Relaxed structures from a DFT study of O3 adsorbed on Ir(111) precovered with 1.2 (EtCp) per nm²

They can include metastable forms and reference structures, such as a clean host or a free molecule. Learned potentials proposed many of the starting structures, and made any amorphous part.

A slab (C14H18Ir150O3), relaxed in rev-vdW-DF2 with the first 100 atoms held:
185
Lattice="13.643 0 0 -6.8215 11.8152 0 0 0 27.5" pbc="T T F"
Ir 1.364 0.788 6
Ir 4.093 0.788 6
Ir 6.821 0.788 6
Ir 9.55 0.788 6
Ir 12.279 0.788 6
Ir 0 3.151 6
Ir 2.729 3.151 6
Ir 5.457 3.151 6
Ir 8.186 3.151 6
Ir 10.914 3.151 6
Ir -1.364 5.514 6
Ir 1.364 5.514 6
Ir 4.093 5.514 6
Ir 6.822 5.514 6
Ir 9.55 5.514 6
Ir -2.729 7.877 6
Ir 0 7.877 6
Ir 2.729 7.877 6
Ir 5.457 7.877 6
Ir 8.186 7.877 6
Ir -4.093 10.24 6
Ir -1.364 10.24 6
Ir 1.364 10.24 6
Ir 4.093 10.24 6
Ir 6.822 10.24 6
Ir 0 0 8.228
Ir 2.729 0 8.228
Ir 5.457 0 8.228
Ir 8.186 0 8.228
Ir 10.914 0 8.228
Ir -1.364 2.363 8.228
Ir 1.364 2.363 8.228
Ir 4.093 2.363 8.228
Ir 6.822 2.363 8.228
Ir 9.55 2.363 8.228
Ir -2.729 4.726 8.228
Ir 0 4.726 8.228
Ir 2.729 4.726 8.228
Ir 5.457 4.726 8.228
Ir 8.186 4.726 8.228
Ir -4.093 7.089 8.228
Ir -1.364 7.089 8.228
Ir 1.364 7.089 8.228
Ir 4.093 7.089 8.228
Ir 6.821 7.089 8.228
Ir -5.457 9.452 8.228
Ir -2.729 9.452 8.228
Ir 0 9.452 8.228
Ir 2.729 9.452 8.228
Ir 5.457 9.452 8.228
Ir 0 1.575 10.456
Ir 2.729 1.575 10.456
Ir 5.457 1.575 10.456
Ir 8.186 1.575 10.456
Ir 10.914 1.575 10.456
Ir -1.364 3.938 10.456
Ir 1.364 3.938 10.456
Ir 4.093 3.938 10.456
Ir 6.822 3.938 10.456
Ir 9.55 3.938 10.456
Ir -2.729 6.301 10.456
Ir 0 6.301 10.456
Ir 2.729 6.301 10.456
Ir 5.457 6.301 10.456
Ir 8.186 6.301 10.456
Ir -4.093 8.665 10.456
Ir -1.364 8.665 10.456
Ir 1.364 8.665 10.456
Ir 4.093 8.665 10.456
Ir 6.821 8.665 10.456
Ir -5.457 11.027 10.456
Ir -2.729 11.027 10.456
Ir 0 11.027 10.456
Ir 2.729 11.027 10.456
Ir 5.457 11.027 10.456
Ir 1.364 0.788 12.684
Ir 4.093 0.788 12.684
Ir 6.821 0.788 12.684
Ir 9.55 0.788 12.684
Ir 12.279 0.788 12.684
Ir 0 3.151 12.684
Ir 2.729 3.151 12.684
Ir 5.457 3.151 12.684
Ir 8.186 3.151 12.684
Ir 10.914 3.151 12.684
Ir -1.364 5.514 12.684
Ir 1.364 5.514 12.684
Ir 4.093 5.514 12.684
Ir 6.822 5.514 12.684
Ir 9.55 5.514 12.684
Ir -2.729 7.877 12.684
Ir 0 7.877 12.684
Ir 2.729 7.877 12.684
Ir 5.457 7.877 12.684
Ir 8.186 7.877 12.684
Ir -4.093 10.24 12.684
Ir -1.364 10.24 12.684
Ir 1.364 10.24 12.684
Ir 4.093 10.24 12.684
Ir 6.822 10.24 12.684
Ir 8.178 0.014 14.894
Ir 10.915 0.007 14.883
Ir 1.39 2.349 14.915
Ir 4.095 2.346 14.947
Ir 6.817 2.363 14.913
Ir 9.532 2.366 14.895
Ir 12.272 2.37 14.873
Ir -2.734 4.741 14.895
Ir -0.001 4.747 14.907
Ir 2.731 4.724 14.893
Ir 5.469 4.711 14.908
Ir 8.166 4.72 14.913
Ir -4.086 7.093 14.897
Ir -1.367 7.09 14.909
Ir 1.346 7.082 14.901
Ir 4.092 7.088 14.894
Ir 6.828 7.087 14.889
Ir -0.007 9.442 14.91
Ir -5.447 9.471 14.934
Ir 2.724 9.451 14.894
Ir 5.464 9.453 14.887
Ir -6.792 11.802 14.91
Ir -4.056 11.799 14.93
Ir -2.716 9.472 14.956
Ir -1.385 11.808 14.956
Ir -0.076 1.61 17.032
Ir -1.383 3.904 17.047
Ir 0.065 11.011 17.047
Ir 10.915 1.571 17.062
Ir 1.374 3.952 17.069
Ir 4.064 3.981 17.054
Ir 9.566 3.951 17.051
Ir -2.747 6.277 17.149
Ir 2.747 6.303 17.068
Ir 5.452 6.333 17.074
Ir 8.174 6.322 17.075
Ir -4.155 8.641 17.061
Ir 1.417 8.677 17.051
Ir 4.1 8.666 17.079
Ir 6.802 8.658 17.082
Ir 2.745 11.02 17.072
Ir 5.44 11.02 17.069
Ir 2.659 1.591 17.159
Ir 5.468 1.602 17.207
Ir 8.227 1.566 17.168
Ir -1.335 8.629 17.199
Ir -2.687 10.999 17.206
Ir -5.503 11.06 17.19
Ir 6.835 3.972 17.276
Ir 0.017 6.263 17.312
O 2.263 1.1 19.04
O -2.6 10.961 18.988
O -5.257 11.68 19.053
C 6.337 1.283 19.23
C 7.722 1.86 19.23
C -2.239 6.577 19.194
C -2.071 8.056 19.233
C 5.353 2.323 19.283
C 7.485 3.348 19.279
C 6.075 3.624 19.312
C 0.085 7.103 19.34
C -0.677 8.38 19.285
H 1.292 4.067 19.445
C -0.851 6.009 19.352
H 10.638 1.667 19.486
H 6.131 0.273 19.593
H -1.246 3.912 19.584
H -2.852 8.741 19.574
H 4.352 2.188 19.696
H 8.233 4.025 19.694
H 5.634 4.522 19.748
H -0.283 9.31 19.698
H -3.022 6.145 19.831
H 1.083 7.055 19.778
H 8.723 0.168 20.087
C -0.685 4.714 20.11
C 8.648 1.252 20.282
C 10.044 1.848 20.404
C 0.735 4.25 20.39
H 10.022 2.937 20.568
H 0.733 3.3 20.943
H 1.307 4.992 20.966
H -1.218 4.856 21.072
H 10.59 1.388 21.241
H 8.132 1.357 21.259

A slab (C14H18Ir150O3), relaxed in rev-vdW-DF2 with the first 100 atoms held:
185
Lattice="13.643 0 0 -6.8215 11.8152 0 0 0 27.5" pbc="T T F"
Ir 1.364 0.788 6
Ir 4.093 0.788 6
Ir 6.821 0.788 6
Ir 9.55 0.788 6
Ir 12.279 0.788 6
Ir 0 3.151 6
Ir 2.729 3.151 6
Ir 5.457 3.151 6
Ir 8.186 3.151 6
Ir 10.914 3.151 6
Ir -1.364 5.514 6
Ir 1.364 5.514 6
Ir 4.093 5.514 6
Ir 6.822 5.514 6
Ir 9.55 5.514 6
Ir -2.729 7.877 6
Ir 0 7.877 6
Ir 2.729 7.877 6
Ir 5.457 7.877 6
Ir 8.186 7.877 6
Ir -4.093 10.24 6
Ir -1.364 10.24 6
Ir 1.364 10.24 6
Ir 4.093 10.24 6
Ir 6.822 10.24 6
Ir 0 0 8.228
Ir 2.729 0 8.228
Ir 5.457 0 8.228
Ir 8.186 0 8.228
Ir 10.914 0 8.228
Ir -1.364 2.363 8.228
Ir 1.364 2.363 8.228
Ir 4.093 2.363 8.228
Ir 6.822 2.363 8.228
Ir 9.55 2.363 8.228
Ir -2.729 4.726 8.228
Ir 0 4.726 8.228
Ir 2.729 4.726 8.228
Ir 5.457 4.726 8.228
Ir 8.186 4.726 8.228
Ir -4.093 7.089 8.228
Ir -1.364 7.089 8.228
Ir 1.364 7.089 8.228
Ir 4.093 7.089 8.228
Ir 6.821 7.089 8.228
Ir -5.457 9.452 8.228
Ir -2.729 9.452 8.228
Ir 0 9.452 8.228
Ir 2.729 9.452 8.228
Ir 5.457 9.452 8.228
Ir 0 1.575 10.456
Ir 2.729 1.575 10.456
Ir 5.457 1.575 10.456
Ir 8.186 1.575 10.456
Ir 10.914 1.575 10.456
Ir -1.364 3.938 10.456
Ir 1.364 3.938 10.456
Ir 4.093 3.938 10.456
Ir 6.822 3.938 10.456
Ir 9.55 3.938 10.456
Ir -2.729 6.301 10.456
Ir 0 6.301 10.456
Ir 2.729 6.301 10.456
Ir 5.457 6.301 10.456
Ir 8.186 6.301 10.456
Ir -4.093 8.665 10.456
Ir -1.364 8.665 10.456
Ir 1.364 8.665 10.456
Ir 4.093 8.665 10.456
Ir 6.821 8.665 10.456
Ir -5.457 11.027 10.456
Ir -2.729 11.027 10.456
Ir 0 11.027 10.456
Ir 2.729 11.027 10.456
Ir 5.457 11.027 10.456
Ir 1.364 0.788 12.684
Ir 4.093 0.788 12.684
Ir 6.821 0.788 12.684
Ir 9.55 0.788 12.684
Ir 12.279 0.788 12.684
Ir 0 3.151 12.684
Ir 2.729 3.151 12.684
Ir 5.457 3.151 12.684
Ir 8.186 3.151 12.684
Ir 10.914 3.151 12.684
Ir -1.364 5.514 12.684
Ir 1.364 5.514 12.684
Ir 4.093 5.514 12.684
Ir 6.822 5.514 12.684
Ir 9.55 5.514 12.684
Ir -2.729 7.877 12.684
Ir 0 7.877 12.684
Ir 2.729 7.877 12.684
Ir 5.457 7.877 12.684
Ir 8.186 7.877 12.684
Ir -4.093 10.24 12.684
Ir -1.364 10.24 12.684
Ir 1.364 10.24 12.684
Ir 4.093 10.24 12.684
Ir 6.822 10.24 12.684
Ir 8.184 0.013 14.896
Ir 10.914 0.023 14.914
Ir 1.365 2.36 14.9
Ir 4.09 2.356 14.896
Ir 6.824 2.357 14.883
Ir 9.551 2.365 14.92
Ir 12.263 2.356 14.911
Ir -0.008 4.721 14.898
Ir 2.734 4.722 14.885
Ir 5.463 4.747 14.911
Ir 8.196 4.746 14.932
Ir 10.897 4.713 14.901
Ir -1.375 7.089 14.891
Ir 1.367 7.09 14.887
Ir 4.118 7.077 14.932
Ir 6.825 7.126 14.928
Ir 9.53 7.077 14.934
Ir 5.485 9.444 14.928
Ir -2.74 9.473 14.905
Ir -0.004 9.454 14.885
Ir 2.735 9.453 14.89
Ir 8.176 9.465 14.941
Ir -6.813 11.813 14.915
Ir -4.091 11.814 14.906
Ir -1.382 11.801 14.905
Ir 5.482 1.574 17.048
Ir 6.78 3.877 17.022
Ir 8.164 1.547 17.149
Ir -0.018 1.601 17.052
Ir 2.728 1.62 17.134
Ir 4.076 3.94 17.074
Ir -1.333 3.965 17.054
Ir 1.362 3.96 17.07
Ir -2.705 6.321 17.072
Ir 0 6.303 17.081
Ir 2.708 6.298 17.076
Ir -4.066 8.635 17.056
Ir -1.353 8.65 17.061
Ir 1.359 8.654 17.076
Ir 4.032 8.662 17.069
Ir 0.004 11.006 17.067
Ir 2.717 10.983 17.058
Ir 5.425 11.064 17.065
Ir 9.549 3.952 17.231
Ir 5.453 6.247 17.176
Ir 8.168 6.288 17.175
Ir 6.798 8.72 17.174
Ir -5.442 11.065 17.236
Ir 10.916 1.556 17.329
Ir -2.687 11.022 17.302
O 6.494 8.857 18.932
O 6.106 6.152 19.045
O 7.524 6.226 19.052
C 2.73 1.084 19.183
C 8.647 1.883 19.194
C 8.816 3.365 19.241
C 1.561 0.158 19.257
C 3.924 0.195 19.283
C 10.213 3.687 19.303
C -4.795 10.618 19.305
C 10.032 1.314 19.362
C 10.972 2.406 19.351
C -3.299 10.63 19.39
H 5.348 11.213 19.499
H 0.595 0.477 19.65
H 8.033 4.04 19.594
H 2.812 11.032 19.604
H 4.873 0.57 19.668
H 10.612 4.609 19.728
H -2.67 8.602 19.745
H -5.391 9.791 19.7
H -0.532 10.038 19.712
H 7.863 1.45 19.829
H 2.715 1.988 19.803
H 11.965 2.358 19.801
C 10.184 0.025 20.132
C -2.603 9.587 20.239
C 4.78 11.387 20.435
C -1.156 9.898 20.611
H 12.148 0.316 21.035
H 4.782 10.432 20.978
H 9.633 0.173 21.082
H -0.724 9.066 21.185
H -3.204 9.497 21.165
H -1.084 10.807 21.227

A slab (C14H18Ir150O3), relaxed in rev-vdW-DF2 with the first 100 atoms held:
185
Lattice="13.643 0 0 -6.8215 11.8152 0 0 0 27.5" pbc="T T F"
Ir 1.364 0.788 6
Ir 4.093 0.788 6
Ir 6.821 0.788 6
Ir 9.55 0.788 6
Ir 12.279 0.788 6
Ir 0 3.151 6
Ir 2.729 3.151 6
Ir 5.457 3.151 6
Ir 8.186 3.151 6
Ir 10.914 3.151 6
Ir -1.364 5.514 6
Ir 1.364 5.514 6
Ir 4.093 5.514 6
Ir 6.822 5.514 6
Ir 9.55 5.514 6
Ir -2.729 7.877 6
Ir 0 7.877 6
Ir 2.729 7.877 6
Ir 5.457 7.877 6
Ir 8.186 7.877 6
Ir -4.093 10.24 6
Ir -1.364 10.24 6
Ir 1.364 10.24 6
Ir 4.093 10.24 6
Ir 6.822 10.24 6
Ir 0 0 8.228
Ir 2.729 0 8.228
Ir 5.457 0 8.228
Ir 8.186 0 8.228
Ir 10.914 0 8.228
Ir -1.364 2.363 8.228
Ir 1.364 2.363 8.228
Ir 4.093 2.363 8.228
Ir 6.822 2.363 8.228
Ir 9.55 2.363 8.228
Ir -2.729 4.726 8.228
Ir 0 4.726 8.228
Ir 2.729 4.726 8.228
Ir 5.457 4.726 8.228
Ir 8.186 4.726 8.228
Ir -4.093 7.089 8.228
Ir -1.364 7.089 8.228
Ir 1.364 7.089 8.228
Ir 4.093 7.089 8.228
Ir 6.821 7.089 8.228
Ir -5.457 9.452 8.228
Ir -2.729 9.452 8.228
Ir 0 9.452 8.228
Ir 2.729 9.452 8.228
Ir 5.457 9.452 8.228
Ir 0 1.575 10.456
Ir 2.729 1.575 10.456
Ir 5.457 1.575 10.456
Ir 8.186 1.575 10.456
Ir 10.914 1.575 10.456
Ir -1.364 3.938 10.456
Ir 1.364 3.938 10.456
Ir 4.093 3.938 10.456
Ir 6.822 3.938 10.456
Ir 9.55 3.938 10.456
Ir -2.729 6.301 10.456
Ir 0 6.301 10.456
Ir 2.729 6.301 10.456
Ir 5.457 6.301 10.456
Ir 8.186 6.301 10.456
Ir -4.093 8.665 10.456
Ir -1.364 8.665 10.456
Ir 1.364 8.665 10.456
Ir 4.093 8.665 10.456
Ir 6.821 8.665 10.456
Ir -5.457 11.027 10.456
Ir -2.729 11.027 10.456
Ir 0 11.027 10.456
Ir 2.729 11.027 10.456
Ir 5.457 11.027 10.456
Ir 1.364 0.788 12.684
Ir 4.093 0.788 12.684
Ir 6.821 0.788 12.684
Ir 9.55 0.788 12.684
Ir 12.279 0.788 12.684
Ir 0 3.151 12.684
Ir 2.729 3.151 12.684
Ir 5.457 3.151 12.684
Ir 8.186 3.151 12.684
Ir 10.914 3.151 12.684
Ir -1.364 5.514 12.684
Ir 1.364 5.514 12.684
Ir 4.093 5.514 12.684
Ir 6.822 5.514 12.684
Ir 9.55 5.514 12.684
Ir -2.729 7.877 12.684
Ir 0 7.877 12.684
Ir 2.729 7.877 12.684
Ir 5.457 7.877 12.684
Ir 8.186 7.877 12.684
Ir -4.093 10.24 12.684
Ir -1.364 10.24 12.684
Ir 1.364 10.24 12.684
Ir 4.093 10.24 12.684
Ir 6.822 10.24 12.684
Ir 2.735 0.003 14.904
Ir 8.181 0.001 14.892
Ir 10.916 0.002 14.885
Ir -1.361 2.372 14.887
Ir 1.384 2.356 14.927
Ir 4.085 2.36 14.931
Ir 6.819 2.382 14.908
Ir 9.55 2.371 14.887
Ir -2.727 4.74 14.902
Ir 0.002 4.749 14.918
Ir 2.735 4.728 14.901
Ir 5.461 4.726 14.913
Ir 8.168 4.721 14.91
Ir -4.087 7.085 14.902
Ir -1.361 7.091 14.918
Ir 1.353 7.079 14.911
Ir 4.106 7.084 14.916
Ir 6.811 7.073 14.91
Ir -5.45 9.446 14.899
Ir -0.011 9.438 14.902
Ir 2.723 9.446 14.899
Ir 5.462 9.444 14.884
Ir -2.717 9.465 14.943
Ir -6.812 11.814 14.893
Ir -1.383 11.803 14.922
Ir 5.496 1.556 17.05
Ir -0.026 1.562 17.067
Ir 8.21 1.565 17.072
Ir 10.92 1.569 17.075
Ir -1.375 3.896 17.06
Ir 1.362 3.942 17.07
Ir 4.09 3.943 17.129
Ir 9.561 3.919 17.069
Ir 2.716 6.315 17.052
Ir 8.209 6.315 17.053
Ir -4.142 8.668 17.056
Ir 1.401 8.69 17.054
Ir 4.099 8.695 17.07
Ir 6.816 8.691 17.074
Ir -5.485 11.021 17.077
Ir 0.034 11.044 17.064
Ir 2.739 11.031 17.081
Ir 5.45 11.033 17.074
Ir 2.694 1.601 17.168
Ir -2.746 6.276 17.154
Ir -1.36 8.673 17.229
Ir -2.72 11.023 17.152
Ir 6.843 3.911 17.309
Ir 0.017 6.273 17.318
Ir 5.454 6.335 17.267
O -2.878 11.169 19.144
O 2.757 1.382 19.152
C 4.559 4.218 19.184
C -2.234 6.598 19.197
C -2.076 8.082 19.246
C 5.939 3.637 19.341
C 6.889 4.721 19.343
C 4.74 5.698 19.264
C 6.143 6.01 19.318
C 0.088 7.142 19.339
C -0.681 8.416 19.298
H 1.299 4.103 19.435
C -0.841 6.04 19.353
H 5.556 1.522 19.533
H 8.113 1.742 19.511
O -4.12 11.806 19.526
H -1.229 3.944 19.623
H -2.862 8.751 19.602
H 3.96 6.355 19.653
H -0.289 9.342 19.72
H 3.769 3.759 19.795
H 7.882 4.653 19.79
H -3.009 6.158 19.838
H 6.554 6.919 19.758
H 1.085 7.1 19.781
C 6.088 2.33 20.083
C -0.662 4.755 20.127
C 7.502 1.893 20.424
C 0.764 4.298 20.39
H 1.344 5.051 20.947
H 7.489 0.937 20.966
H 5.501 2.445 21.017
H 8.024 2.635 21.048
H 0.777 3.357 20.955
H -1.179 4.911 21.095

A slab (C14H18Ir150O3), relaxed in rev-vdW-DF2 with the first 100 atoms held:
185
Lattice="13.643 0 0 -6.8215 11.8152 0 0 0 27.5" pbc="T T F"
Ir 1.364 0.788 6
Ir 4.093 0.788 6
Ir 6.821 0.788 6
Ir 9.55 0.788 6
Ir 12.279 0.788 6
Ir 0 3.151 6
Ir 2.729 3.151 6
Ir 5.457 3.151 6
Ir 8.186 3.151 6
Ir 10.914 3.151 6
Ir -1.364 5.514 6
Ir 1.364 5.514 6
Ir 4.093 5.514 6
Ir 6.822 5.514 6
Ir 9.55 5.514 6
Ir -2.729 7.877 6
Ir 0 7.877 6
Ir 2.729 7.877 6
Ir 5.457 7.877 6
Ir 8.186 7.877 6
Ir -4.093 10.24 6
Ir -1.364 10.24 6
Ir 1.364 10.24 6
Ir 4.093 10.24 6
Ir 6.822 10.24 6
Ir 0 0 8.228
Ir 2.729 0 8.228
Ir 5.457 0 8.228
Ir 8.186 0 8.228
Ir 10.914 0 8.228
Ir -1.364 2.363 8.228
Ir 1.364 2.363 8.228
Ir 4.093 2.363 8.228
Ir 6.822 2.363 8.228
Ir 9.55 2.363 8.228
Ir -2.729 4.726 8.228
Ir 0 4.726 8.228
Ir 2.729 4.726 8.228
Ir 5.457 4.726 8.228
Ir 8.186 4.726 8.228
Ir -4.093 7.089 8.228
Ir -1.364 7.089 8.228
Ir 1.364 7.089 8.228
Ir 4.093 7.089 8.228
Ir 6.821 7.089 8.228
Ir -5.457 9.452 8.228
Ir -2.729 9.452 8.228
Ir 0 9.452 8.228
Ir 2.729 9.452 8.228
Ir 5.457 9.452 8.228
Ir 0 1.575 10.456
Ir 2.729 1.575 10.456
Ir 5.457 1.575 10.456
Ir 8.186 1.575 10.456
Ir 10.914 1.575 10.456
Ir -1.364 3.938 10.456
Ir 1.364 3.938 10.456
Ir 4.093 3.938 10.456
Ir 6.822 3.938 10.456
Ir 9.55 3.938 10.456
Ir -2.729 6.301 10.456
Ir 0 6.301 10.456
Ir 2.729 6.301 10.456
Ir 5.457 6.301 10.456
Ir 8.186 6.301 10.456
Ir -4.093 8.665 10.456
Ir -1.364 8.665 10.456
Ir 1.364 8.665 10.456
Ir 4.093 8.665 10.456
Ir 6.821 8.665 10.456
Ir -5.457 11.027 10.456
Ir -2.729 11.027 10.456
Ir 0 11.027 10.456
Ir 2.729 11.027 10.456
Ir 5.457 11.027 10.456
Ir 1.364 0.788 12.684
Ir 4.093 0.788 12.684
Ir 6.821 0.788 12.684
Ir 9.55 0.788 12.684
Ir 12.279 0.788 12.684
Ir 0 3.151 12.684
Ir 2.729 3.151 12.684
Ir 5.457 3.151 12.684
Ir 8.186 3.151 12.684
Ir 10.914 3.151 12.684
Ir -1.364 5.514 12.684
Ir 1.364 5.514 12.684
Ir 4.093 5.514 12.684
Ir 6.822 5.514 12.684
Ir 9.55 5.514 12.684
Ir -2.729 7.877 12.684
Ir 0 7.877 12.684
Ir 2.729 7.877 12.684
Ir 5.457 7.877 12.684
Ir 8.186 7.877 12.684
Ir -4.093 10.24 12.684
Ir -1.364 10.24 12.684
Ir 1.364 10.24 12.684
Ir 4.093 10.24 12.684
Ir 6.822 10.24 12.684
Ir 2.739 0.01 14.889
Ir 13.635 0.001 14.885
Ir 9.541 2.348 14.899
Ir -1.363 2.364 14.885
Ir 1.372 2.382 14.893
Ir 4.099 2.381 14.91
Ir 6.825 2.372 14.919
Ir -2.729 4.726 14.892
Ir 0.021 4.715 14.91
Ir 2.731 4.723 14.921
Ir 5.45 4.717 14.903
Ir 8.185 4.719 14.873
Ir -4.104 7.108 14.937
Ir -1.362 7.091 14.894
Ir 1.378 7.086 14.91
Ir 4.098 7.073 14.928
Ir 6.818 7.113 14.912
Ir -2.746 9.442 14.922
Ir 5.467 9.442 14.924
Ir -5.458 9.456 14.881
Ir 0.003 9.467 14.906
Ir 2.731 9.461 14.907
Ir -1.35 11.808 14.909
Ir 1.364 11.808 14.917
Ir 4.073 11.798 14.912
Ir 2.722 1.54 17.045
Ir 5.444 1.579 17.049
Ir -5.456 11.093 17.046
Ir -0.014 1.568 17.065
Ir 8.196 1.594 17.137
Ir 10.949 1.587 17.052
Ir -1.38 3.934 17.07
Ir 6.829 3.911 17.142
Ir 9.596 3.917 17.074
Ir 8.217 6.234 17.094
Ir -2.727 6.292 17.07
Ir -0.033 6.317 17.058
Ir 5.468 6.331 17.112
Ir -1.377 8.649 17.07
Ir 1.355 8.639 17.054
Ir 4.104 8.658 17.07
Ir -2.751 11.024 17.069
Ir 5.473 11.027 17.07
Ir 2.723 6.319 17.157
Ir -4.117 8.648 17.182
Ir 6.847 8.694 17.182
Ir 1.318 3.942 17.308
Ir 4.077 3.91 17.256
Ir -0.029 11.01 17.256
Ir 2.763 11.03 17.311
O 6.84 5.51 18.439
O -4.754 8.675 19.063
O 7.477 8.665 19.06
C 8.17 1.006 19.19
C 2.74 5.696 19.204
C 6.975 0.11 19.254
C 9.36 0.094 19.345
C 1.981 3.432 19.335
C 3.468 3.419 19.308
C 3.921 4.779 19.27
C 2.069 10.546 19.337
C 0.581 10.554 19.306
C 1.534 4.802 19.351
H -1.202 3.906 19.494
H 5.295 11.016 19.476
H 6.017 0.457 19.645
H 10.979 1.485 19.587
H -0.086 6.197 19.596
H 4.04 2.592 19.728
H 4.888 5.108 19.652
H -0.007 9.745 19.742
H 8.157 1.904 19.821
H 1.417 2.603 19.765
H 2.768 6.586 19.847
H 2.621 9.716 19.781
C 10.56 0.6 20.112
C 0.34 5.315 20.121
C -0.761 4.313 20.428
C 4.843 11.414 20.408
H 12.475 0.073 20.98
H -0.39 3.461 21.018
H -1.577 4.793 20.986
H 4.478 10.55 20.984
H 10.16 0.997 21.067
H 0.745 5.713 21.073

A slab (C14H18Ir150O3), relaxed in rev-vdW-DF2 with the first 100 atoms held:
185
Lattice="13.643 0 0 -6.8215 11.8152 0 0 0 30" pbc="T T F"
Ir 1.364 0.788 6
Ir 4.093 0.788 6
Ir 6.821 0.788 6
Ir 9.55 0.788 6
Ir 12.279 0.788 6
Ir 0 3.151 6
Ir 2.729 3.151 6
Ir 5.457 3.151 6
Ir 8.186 3.151 6
Ir 10.914 3.151 6
Ir -1.364 5.514 6
Ir 1.364 5.514 6
Ir 4.093 5.514 6
Ir 6.822 5.514 6
Ir 9.55 5.514 6
Ir -2.729 7.877 6
Ir 0 7.877 6
Ir 2.729 7.877 6
Ir 5.457 7.877 6
Ir 8.186 7.877 6
Ir -4.093 10.24 6
Ir -1.364 10.24 6
Ir 1.364 10.24 6
Ir 4.093 10.24 6
Ir 6.822 10.24 6
Ir 0 0 8.228
Ir 2.729 0 8.228
Ir 5.457 0 8.228
Ir 8.186 0 8.228
Ir 10.914 0 8.228
Ir -1.364 2.363 8.228
Ir 1.364 2.363 8.228
Ir 4.093 2.363 8.228
Ir 6.822 2.363 8.228
Ir 9.55 2.363 8.228
Ir -2.729 4.726 8.228
Ir 0 4.726 8.228
Ir 2.729 4.726 8.228
Ir 5.457 4.726 8.228
Ir 8.186 4.726 8.228
Ir -4.093 7.089 8.228
Ir -1.364 7.089 8.228
Ir 1.364 7.089 8.228
Ir 4.093 7.089 8.228
Ir 6.821 7.089 8.228
Ir -5.457 9.452 8.228
Ir -2.729 9.452 8.228
Ir 0 9.452 8.228
Ir 2.729 9.452 8.228
Ir 5.457 9.452 8.228
Ir 0 1.575 10.456
Ir 2.729 1.575 10.456
Ir 5.457 1.575 10.456
Ir 8.186 1.575 10.456
Ir 10.914 1.575 10.456
Ir -1.364 3.938 10.456
Ir 1.364 3.938 10.456
Ir 4.093 3.938 10.456
Ir 6.822 3.938 10.456
Ir 9.55 3.938 10.456
Ir -2.729 6.301 10.456
Ir 0 6.301 10.456
Ir 2.729 6.301 10.456
Ir 5.457 6.301 10.456
Ir 8.186 6.301 10.456
Ir -4.093 8.665 10.456
Ir -1.364 8.665 10.456
Ir 1.364 8.665 10.456
Ir 4.093 8.665 10.456
Ir 6.821 8.665 10.456
Ir -5.457 11.027 10.456
Ir -2.729 11.027 10.456
Ir 0 11.027 10.456
Ir 2.729 11.027 10.456
Ir 5.457 11.027 10.456
Ir 1.364 0.788 12.684
Ir 4.093 0.788 12.684
Ir 6.821 0.788 12.684
Ir 9.55 0.788 12.684
Ir 12.279 0.788 12.684
Ir 0 3.151 12.684
Ir 2.729 3.151 12.684
Ir 5.457 3.151 12.684
Ir 8.186 3.151 12.684
Ir 10.914 3.151 12.684
Ir -1.364 5.514 12.684
Ir 1.364 5.514 12.684
Ir 4.093 5.514 12.684
Ir 6.822 5.514 12.684
Ir 9.55 5.514 12.684
Ir -2.729 7.877 12.684
Ir 0 7.877 12.684
Ir 2.729 7.877 12.684
Ir 5.457 7.877 12.684
Ir 8.186 7.877 12.684
Ir -4.093 10.24 12.684
Ir -1.364 10.24 12.684
Ir 1.364 10.24 12.684
Ir 4.093 10.24 12.684
Ir 6.822 10.24 12.684
Ir 0.007 0.003 14.905
Ir 2.732 0.002 14.922
Ir 8.187 0.012 14.909
Ir 10.918 0.024 14.923
Ir 1.378 2.358 14.917
Ir 4.085 2.35 14.912
Ir 6.827 2.357 14.914
Ir 9.556 2.364 14.923
Ir 12.269 2.354 14.914
Ir -0.006 4.72 14.902
Ir 2.733 4.719 14.888
Ir 5.463 4.718 14.899
Ir 8.203 4.72 14.912
Ir 10.905 4.712 14.904
Ir -4.091 7.087 14.897
Ir -1.367 7.09 14.899
Ir 1.365 7.091 14.889
Ir 4.097 7.088 14.89
Ir 6.826 7.09 14.895
Ir -5.451 9.464 14.906
Ir -2.728 9.477 14.924
Ir -0.002 9.46 14.893
Ir 2.729 9.46 14.898
Ir 5.462 9.459 14.897
Ir -1.377 11.813 14.91
Ir -0.011 1.589 17.056
Ir 5.481 1.591 17.057
Ir -1.33 3.964 17.057
Ir 1.369 3.97 17.074
Ir 4.094 3.972 17.076
Ir 6.79 3.962 17.061
Ir -2.721 6.319 17.073
Ir 0.007 6.306 17.083
Ir 2.73 6.307 17.078
Ir 5.452 6.308 17.082
Ir 8.178 6.32 17.077
Ir -4.094 8.627 17.062
Ir -1.341 8.654 17.078
Ir 1.371 8.655 17.079
Ir 4.094 8.651 17.075
Ir 6.809 8.651 17.084
Ir 0.01 11.007 17.075
Ir 2.724 10.985 17.067
Ir 5.462 11.009 17.078
Ir 8.171 1.554 17.16
Ir -5.472 11.005 17.153
Ir 2.721 1.608 17.258
Ir 10.932 1.552 17.304
Ir 9.543 3.967 17.251
Ir -2.714 10.999 17.313
C 8.694 1.87 19.204
C -4.975 11.323 19.2
C 4.172 0.036 19.34
C 2.012 0.99 19.266
C 3.411 1.316 19.312
C 11.019 2.404 19.342
C 8.857 3.353 19.265
C 10.254 3.68 19.311
C 10.085 1.309 19.353
C -3.587 10.757 19.353
H 5.394 11.174 19.394
H -1.422 8.842 19.497
H -3.971 8.657 19.597
H 2.852 11.034 19.63
H 1.229 1.64 19.664
H 3.811 2.232 19.748
H 8.07 4.003 19.652
H 10.658 4.596 19.744
H 7.921 1.428 19.846
H 12.005 2.354 19.804
H -5.755 10.88 19.834
H -1.654 11.797 19.783
C 10.266 0.023 20.118
C -3.42 9.468 20.121
C -2 9.023 20.426
C 4.871 11.374 20.359
H 12.278 0.31 20.91
H 4.88 10.432 20.925
H -2.003 8.082 20.994
H -1.449 9.774 21.013
H 9.781 0.196 21.1
H -3.969 9.616 21.073
O -0.415 1.991 22.487
O 11.041 2.092 22.863
O 12.249 2.059 23.348
